compound; space group; system; theory; remark; result
Mo(PhEt)2 adsorbed on Mo(110) precovered with 9.1 O per nm²; -; 1.75 nm² cell, PhEt: ethylbenzene; RPBE//rev-vdW-DF2; "the same calculation in rev-vdW-DF2 missed its lab check on clean surfaces; includes a transfer of charge that depends on the cell, and is probably overstated; it binds differently on the clean surface"; change in adsorption energy from the clean surface (positive if weaker) -0.51 eV
SiClI3* → SiClI2* + I* on the Si-terminated NbSi2(10-12) surface; -; -; harmonic transition-state theory on RPBE//rev-vdW-DF2; the surface itself rearranges; "log10 of the backward rate constant in s⁻¹ (300 °C, per site at unit coverages) -0.7; log10 of the reaction probability per collision from the gas (300 °C) -9.4"
OH⁻ + VO fragmentation channel of gas-phase VO(OH)⁻; -; -; ωB97M-V//ωB97X-D3(BJ); not checked against measurements; dissociation energy at 0 K 4.07 eV
Au3Zr; Pmmn; r²SCAN geometry, a < c < b setting; r²SCAN with spin–orbit coupling; -; "product ρλ of resistivity and mean free path (constant mean free path, along a) 19.0 ×10⁻¹⁶ Ω m²; product ρλ of resistivity and mean free path (constant mean free path, along b) 10.4 ×10⁻¹⁶ Ω m²; product ρλ of resistivity and mean free path (constant mean free path, along c) 20.9 ×10⁻¹⁶ Ω m²; product ρλ of resistivity and mean free path (constant mean free path, from the conductivity's mean over directions) 15.2 ×10⁻¹⁶ Ω m²"